L12 CuAu3 by r²SCAN -> high-energy cut-off of the phonon spectrum 23 meV
La3Ni2B2N3 (I4/mmm) by r²SCAN -> high-energy cut-off of the phonon spectrum 130 meV
sinoite (Si2ON2), electron transport by PBEsol on HSE06 bands -> high-energy cut-off of the phonon spectrum 153 meV
Zr5CN4 (R-3m) by r²SCAN -> high-energy cut-off of the phonon spectrum 78 meV
YB12 (Fm-3m) by r²SCAN -> high-energy cut-off of the phonon spectrum 130 meV
L10 TiGa by r²SCAN -> high-energy cut-off of the phonon spectrum 41 meV
TmPdSn (P-62m) by r²SCAN -> high-energy cut-off of the phonon spectrum 25 meV
ThRhSn (P-62m) by r²SCAN -> high-energy cut-off of the phonon spectrum 26 meV
TmAu3Al7 (R-3c) by r²SCAN -> high-energy cut-off of the phonon spectrum 46 meV
Ru (P63/mmc) by r²SCAN -> high-energy cut-off of the phonon spectrum 32 meV
ZrTi4N6 (Cmcm) by GGA-PBEsol -> high-energy cut-off of the phonon spectrum 85 meV
YAlSi (Cmcm) by r²SCAN -> high-energy cut-off of the phonon spectrum 43 meV
Rh5InAl4 (P4/mmm) by r²SCAN -> high-energy cut-off of the phonon spectrum 50 meV
Y4Ru3Zn (P4/mmm) by r²SCAN -> high-energy cut-off of the phonon spectrum 28 meV
TbHg (Pm-3m) by r²SCAN -> high-energy cut-off of the phonon spectrum 14 meV
LaPd2Ge2 (I4/mmm) by r²SCAN -> high-energy cut-off of the phonon spectrum 28 meV
LiNb2O5 (Cmcm) by r²SCAN -> high-energy cut-off of the phonon spectrum 98 meV
Mg2Ru5B4 (Pbam) by GGA-PBEsol -> high-energy cut-off of the phonon spectrum 89 meV
Ti3Ir2Ga3 (P-62m) by r²SCAN -> high-energy cut-off of the phonon spectrum 42 meV
pyrite-type SnO2, electron transport by PBEsol on HSE06 bands -> high-energy cut-off of the phonon spectrum 85 meV
Nb3Ni2Si (Fd-3m) by r²SCAN -> high-energy cut-off of the phonon spectrum 46 meV
Pd5Cu4 (I4/mmm) by r²SCAN -> high-energy cut-off of the phonon spectrum 30 meV
Ni2SbTe2 (P63/mmc) by r²SCAN -> high-energy cut-off of the phonon spectrum 28 meV
S-phase MgCuAl2 by r²SCAN -> high-energy cut-off of the phonon spectrum 42 meV
cubic Laves phase YRh2 by r²SCAN -> high-energy cut-off of the phonon spectrum 32 meV
Er3Ir3Ga8 (Immm) by r²SCAN -> high-energy cut-off of the phonon spectrum 32 meV
D022 NbPd3 by r²SCAN -> high-energy cut-off of the phonon spectrum 28 meV
Y2CoAl4Ge2 (I4/mmm) by r²SCAN -> high-energy cut-off of the phonon spectrum 52 meV
Y5Ge3 (P63/mcm) by r²SCAN -> high-energy cut-off of the phonon spectrum 26 meV
Dy5Ni2Sb (I4/mcm) by r²SCAN -> high-energy cut-off of the phonon spectrum 20 meV
Ti2NbSi2 (P4/mbm) by r²SCAN -> high-energy cut-off of the phonon spectrum 58 meV
Mo3Pd2N (P4132) by r²SCAN -> high-energy cut-off of the phonon spectrum 68 meV